Within MS2, Cu2CdSiS2TeSe [P1] (remark: doubtful: it includes the strain energy of another functional's geometry) is found to have a mixing enthalpy with respect to C2 Cu2CdSiS2Se2 and C2 Cu2CdSiS2Te2 of 5.629 meV atom⁻¹.